zinc-blende SiGe (space group F-43m), +0.5% biaxial strain in the (001) plane / PBE / directionally averaged hole effective mass (harmonic mean): 0.144 m₀
D022 hafnium trialuminide (space group I4/mmm, #139) / PBEsol (remark: doubtful) / phonon-induced electrical resistivity in the c direction at 300 K: 10.33 μΩ·cm
AlMoWNi (space group F-43m, #216) / r2SCAN / lowest zone-center optical phonon frequency (negative if imaginary): 181.3 cm⁻¹
antiperovskite ZnCNi<sub>3</sub> / AM05 / mean density of states in a window of roughly ±0.2 eV centred on E<sub>F</sub>: 0.816 states/eV per atom